Crystal, Case, Functional, Remark, Segregation energy from a substitutional site in bulk WSi2 (negative if bound) [eV]
substitutional P on the W sublattice at the (211) twin boundary in C11b WSi₂, "most compressed W substitutional site, solute coverage 1/0.85 nm⁻²", r2SCAN, not checked against measurements, -1.19